the gas-phase dissociative ionization e⁻ + SnH3(NEt2) → SnH2(NEt2) + H⁺ + 2 e⁻ was studied in PBE0-D3(BJ)//ωB97X-D3(BJ) (remark: not checked against measurements), where its 0 K thermochemical threshold energy equals 16.49 eV.
the loss of one H atom from adsorbed BH$_{2}$ to the Co(0001) surface, leaving BH* and H* was studied in RPBE//rev-vdW-DF2, where its forward activation barrier from the adsorbed reactant equals 0.18 eV.
Within scalar-relativistic r2SCAN, an isolated pair of neutral Be and Te atoms (lowest electronic state found, the interaction energy over the bare nuclei's repulsion) (remark: not checked against measurements) is found to have an interatomic screening function at 0.125 Å separation of 0.396, an interatomic screening function at 0.15 Å separation of 0.347, an interatomic screening function at 0.2 Å separation of 0.274, an interatomic screening function at 0.25 Å separation of 0.216, an interatomic screening function at 0.3 Å separation of 0.171 and an interatomic screening function at 0.35 Å separation of 0.138.
the RuCl⁻ + Cl dissociation channel of electron attachment to an isolated RuCl$_{2}$ molecule was studied in B2GP-PLYP-D3(BJ)//ωB97X-D3(BJ) (remark: not checked against measurements), where its 0 K thermochemical threshold energy equals 2.52 eV.